Formula	Case	Functional	Remark	Sn share of the CB edge [%]	CB edge exchange splitting (minority spin minus majority spin) [eV]
InAlP2 (P-4m2) doped with tin to 3.4×10²⁰ cm⁻³ (3.12% of the indium sites)	ordered alloy, periodically repeated neutral dopants, lattice constants fixed at the undoped r2SCAN values, no SOC	TASK on r2SCAN geometries	not checked against measurements; its carriers are neither clearly free nor bound	4.1	0.011